Calculated properties

At the HSE06 level, PdTe2Se3 [Pm] (remark: doubtful: the cell and its end members may not have kept one structure) shows an enthalpy of mixing ΔH_mix from the P2/m end members PdTe5 and PdSe5 of -44.59 meV atom⁻¹.